Calculated properties

Al5N3PAs [Imm2] / GGA-PBEsol / formation energy: -0.82 eV/atom
SnHf<sub>2</sub>Se<sub>6</sub> [#148] / r2SCAN+D3(BJ) / lowest optical phonon at the zone centre (negative if imaginary): 47.21 cm⁻¹
Ag<sub>6</sub>TeO<sub>6</sub> [#148] / GGA-PBEsol (remark: without LO-TO splitting) / highest zone-center phonon: 592 cm-1
InSrCsI<sub>6</sub> [#149] / GGA-PBEsol / shear modulus (Hill average): 2.25 GPa / Young's modulus (Hill average): 6.19 GPa / elastic constant C11: 15.09 GPa / elastic constant C12: 10.55 GPa / elastic constant C13: 6.89 GPa